{"compound": "amorphous HfO2 surface at a coverage of 6.7 OH per nm²", "system": "surface O atom (bonded to Hf, and to Ti of the adsorbate; 0.1 Å below the adsorbate-free surface's top heavy atom) beside the adsorbed product of the step O-H* + Ti(OiPr)4 → O-Ti(OiPr)3* + iPrOH, adsorbate coverage of 0.84 per nm²", "method": "r²SCAN on r²SCAN+rVV10 geometries", "remark": "one small patch, and a learned potential made the glass; the product may have lower forms", "ground-state Bader charge of O [e]": -1.13, "Bader charge on O in the core-hole state, including the charge of the hole [e]": -0.70}
{"compound": "α-cristobalite SiO2(101) with 4.9 single silanols per nm²", "system": "surface O atom (bonded to Si, and to Hf of the adsorbate; 0.3 Å below the adsorbate-free surface's top heavy atom) beside the adsorbed product of the step O-Hf(NEt2)3* + H → O-Hf(NEt2)2* + HNEt2 (earlier: Hf(NEt2)4 binds at O-H and loses NEt2 as HNEt2), coverage 0.61 per nm²", "method": "r²SCAN on r²SCAN+rVV10 geometries", "remark": "the product may have lower forms", "ground-state Bader charge of O [e]": -1.49, "Bader charge on O in the core-hole state, including the charge of the hole [e]": -0.85}